Calculated properties

At the HSE06 level, UTa₃O₁₀ (Fddd, No. 70) shows a computed E_gap of 3.26 eV. According to HSE06, RbTl(SeO₄)₂ (R-3, No. 148) has a computed E_gap of 3.81 eV. At the HSE06 level, AgIBr₄ (C2/c, No. 15) shows a computed E_gap of 2.42 eV. At the HSE06 level, Pd₈SnGe₂ (C2/m, No. 12) shows a computed E_gap of 0.00 eV. At the r2SCAN level, Na₂Hg(SO₄)₂ (C2/c, No. 15) shows a computed E_gap of 3.03 eV. At the HSE06 level, KCdZn₂(BO₃)₂F (P-31c, No. 163) shows a computed E_gap of 4.64 eV. According to r2SCAN+U, K₂RaU₂O₇ (I4/mmm, No. 139) has a computed E_gap of 2.45 eV. According to HSE06, LiSrWF8 (I-4) has a computed E_gap of 3.48 eV. According to r2SCAN, ScCo₃GeC (P6/mmm, No. 191) has a computed E_gap of 0.00 eV. At the HSE06 level, CsAg₃HfS₄ (P-43m, No. 215) shows a computed E_gap of 2.37 eV. According to HSE06, CuInSb₂S₅ (Cmc2₁, No. 36) has a computed E_gap of 1.41 eV. According to HSE06, HfAu₄ (I4/m, No. 87) has a computed E_gap of 0.00 eV. According to r2SCAN, Nb2V2CoNi (Amm2) has a computed E_gap of 0.00 eV. At the HSE06 level, NpBrCl4 (P-1) shows a computed E_gap of 1.79 eV. According to HSE06, Ag₃SiF₇ (Cm, No. 8) has a computed E_gap of 3.06 eV. According to HSE06, Cu₂ZrTeSeS (C2/m, No. 12) has a computed E_gap of 0.54 eV.